Computed values

At the PBEsol level, MnCr<sub>3</sub>Pt<sub>12</sub> [Im-3m] shows an excess enthalpy over a mechanical mixture of Pm-3m MnPt<sub>3</sub> and Pm-3m CrPt<sub>3</sub> of 4.474 meV/atom, a shear modulus (VRH average) of 104.8 GPa, an E<sub>VRH</sub> of 277.1 GPa, a largest normal-mode wavenumber at the simulation cell's Brillouin-zone center of 213.7 1/cm, an isotropic Poisson ratio (VRH) of 0.323 and a polycrystalline P-wave velocity of 4.670 km/s.